First-principles data

* Cs₂OsCl₅F (I4mm): r2SCAN+rVV10 shortest Os–F bond length 1.92 Å, shortest Os–Cl bond length 2.30 Å, shortest Cs–Cl bond length 3.54 Å